{"formula": "gas-phase reaction InMe2(nPr) → InHMe2 + propene", "xc": "ωB97M(2)//PBE0-D3(BJ)", "remark": "not checked against measurements", "ΔH^‡(298 K), single step [kJ mol⁻¹]": 142.1}
{"formula": "third transition state in the aqueous cleavage of the Si-O bond of Si(OSiH3)2F-OSiH3 (a cluster model of SiO2) by HF with acetic acid", "case": "3 further explicit waters, etchant at 1 mol/L, its parts already together, associative path; at this point: Si-O breaks", "xc": "B3LYP-D4/C-PCM", "r(Si–O_leaving) [Å]": 2.271, "imaginary frequency magnitude [cm-1]": 146}
{"formula": "an O vacancy holding one H in amorphous InGaZnO4 of low density (5.24 g/cm³)", "case": "mean over 4 sites with 1 In + 1 Ga + 1 Zn around the site", "xc": "DFT-HSE06", "remark": "a learned potential made the glass; not checked against measurements", "minimum one-step migration barrier of H from a metal cation to a lattice oxygen, giving OH, in the +1 charge state [eV]": 1.28}
{"formula": "sinoite (Si2N2O)", "case": "V_O, net spin 0 μB at charge +2 and 1 μB at charge +1", "xc": "HISS", "remark": "one charge is never the lowest (negative U); such values missed their lab check", "E_em for electron capture at q = +2 (vertical, if radiative) [eV]": 2.79, "vertical absorption energy for exciting an electron from the defect at charge +1 to the conduction band [eV]": 7.33, "vertical optical emission energy, defect to valence band, charge +1 before capture [eV]": 0.10, "vertical optical transition energy for hole ionization at q = +2 [eV]": 4.64}
{"formula": "uncovered (111) face of iridium", "case": "surface Ir atom (bonded to 9 Ir, and to Si of the adsorbate; 0.1 Å above the adsorbate-free surface's top heavy atom) beside reacted SiHCl3 (split into Cl2Si (on Ir), H (on Ir) and Cl (on Ir)), coverage 0.98 per nm²", "xc": "r²SCAN ΔSCF on r²SCAN+rVV10 geometries", "remark": "its lab check passed, but had no case like this; other products may be lower", "Ir 4f7/2 core-level binding energy relative to E_F (calibrated against one experimental peak) [eV]": 60.50, "Ir 4f7/2 BE shift from the substrate signal [eV]": -0.31, "initial-state contribution to the Ir 4f7/2 core-level shift relative to the substrate peak [eV]": -0.48, "core-hole screening contribution to the Ir 4f7/2 BE shift relative to the substrate signal [eV]": 0.17}
{"formula": "thermal ALD of Al3Ti on Al-terminated Al3Ti(110) from Ti(CH3)2Cp2, then Al(CH3)3, then H2", "case": "doses: 10 Pa for 2 s then 100 Pa for 10 s then 100 Pa for 10 s, with 5 s purges", "xc": "a mean-field microkinetic model on RPBE//rev-vdW-DF2 (worse than guessing on published processes)", "remark": "this model missed its lab check; the model has no sink for the precursor's carbon, so any that stays limits growth; saturation is unsure, as dense layers rebuild the surface; the cycles deposit an excess of the co-reactant's metal, with solid C favoured; the co-reactant alone keeps depositing its own metal", "net Al growth per cycle at 400 °C [atoms/nm²]": 6.7, "net Ti growth per cycle at 400 °C [atoms/nm²]": 0.00}
{"formula": "amorphous Si3N4 functionalized with fluorine at 4.3 atoms/nm² and NH at 4.3 groups/nm²", "case": "reaction N-H* + MoCl5 → N-MoCl4* + HCl, 1.16 nm² cell", "xc": "HSE06-D3(BJ)//r²SCAN+rVV10", "remark": "r2SCAN+rVV10 missed its lab check on barriers; its edge-sharing tetrahedra may be unusually reactive; one patch of a glass that a learned potential made; the slab has a lower form", "ΔE‡ (from the adsorbed state) [eV]": 0.91, "transition-state energy relative to the separated reactants [eV]": -0.25}
{"formula": "CuInP2S6-type monolayer CuInP2S6", "case": "at -1% biaxial strain, relaxed from a polar start, dipole pointing up", "xc": "HSE06 on r²SCAN+rVV10 geometries", "remark": "not checked against measurements", "calculated band gap [eV]": 2.95}
{"formula": "zinc-blende AlP", "sg": "#216", "case": "O_P, charge +1, O relaxed off the site", "xc": "DFT-HSE06", "smallest eigenvalue of the on-site force-constant matrix of O [eV/Å²]": 5.9, "O self-force constant in the principal direction of intermediate stiffness [eV/Å²]": 11.3, "on-site IFC of O (stiffest axis) [eV/Å²]": 11.3}
{"formula": "H-free amorphous silicon oxycarbide with 9 at.% C (Si42C10O64 model)", "case": "one CO molecule, at one cell's lowest site, centred 3.23 Å from the nearest atom of the undisturbed glass, closest contact C to O 3.12 Å", "xc": "rev-vdW-DF2 on r²SCAN+rVV10 geometries", "remark": "not checked against measurements; the glass is a bond-switching model; for the intact gas, which may also react with the glass", "solution energy (relative to the free gas, negative if bound) [eV]": -0.33}
{"formula": "(20-23)[1-210] STGB in hcp Re", "xc": "LAK + Landauer transport", "remark": "the same calculation in r2SCAN missed its lab check", "area-specific resistance [fΩ m²]": 1.04, "electron reflection coefficient R (mean) [%]": 55.4, "Landauer–Büttiker conductance per unit area [×10¹⁵ S/m²]": 0.5320}
{"formula": "amorphous In-Ga-Zn oxide (In:Ga:Zn = 1:2:1)", "case": "Zn atom (bonded to 4 O; 3.56 Å from the defect) at interstitial H (charge -1; as H on metal; nearest metals Zn at 1.6 Å, In at 2.2 Å, Ga at 2.2 Å, Ga at 3.3 Å and Zn at 3.6 Å)", "xc": "DFT-r2SCAN", "remark": "such values missed their lab check; a learned potential made the glass; usually not the lowest form at this charge; includes a lasting rearrangement of the glass", "⁶⁷Zn NMR quadrupolar coupling parameter C_Q [MHz]": -10.4, "EFG asymmetry parameter η": 0.84}
{"formula": "low-cristobalite SiO2 (101) facet terminated by single silanols at 4.9/nm²", "case": "reacted N,N'-dimethylacetamidine (turned into C4H11N2 (with H from the slab, with no bond to the surface)), coverage 0.61 per nm²", "xc": "r²SCAN on r²SCAN+rVV10 geometries", "remark": "other products may be lower", "ΔVL on adsorption with respect to the adsorbate-free substrate [eV]": -0.83}
{"formula": "clean (110) facet of Mo", "case": "MoCl5 adsorbed on a full inhibitor layer of hexanethiol (bound by HexSH → C6H13* + S* + ½ H2; 2.6 per nm²), 1.54 nm² cell", "xc": "transition-state theory on optB88-vdW//r²SCAN+rVV10", "remark": "not checked against measurements; the adsorbed precursor is ionized, so this holds only at about one per cell; with estimated vibrations", "Arrhenius E_des for intact molecular desorption at 400 °C [eV]": 1.75, "decadic logarithm of the molecular desorption rate constant in s⁻¹ at 250 °C": -0.1, "decadic logarithm of the molecular desorption rate constant in s⁻¹ at 400 °C": 3.7, "decadic logarithm of the molecular desorption rate constant in s⁻¹ at 550 °C": 6.1}
{"formula": "Mg single atom on a free-standing 1H-TaS2 monolayer with a single O-for-S substitution in the top S layer", "xc": "RPBE on rev-vdW-DF2 geometries", "remark": "not checked against measurements", "crossing barrier from the upper face to the lower face, with the landed adatom as initial state [eV]": 3.40, "through-sheet diffusion barrier from below, starting at the landing site [eV]": 3.17}
{"formula": "O penetration into Pt(111)", "case": "2.1 O atoms/nm², from its most stable site on the surface to that up to 2.15 Å deep", "xc": "r²SCAN+rVV10 + harmonic transition-state theory on rescaled rev-vdW-DF2 geometries and vibrations", "common logarithm of the first-order rate constant (s⁻¹) at 200 °C": -24.8, "common logarithm of the first-order rate constant (s⁻¹) at 300 °C": -18.2, "common logarithm of the first-order rate constant (s⁻¹) at 400 °C": -13.6}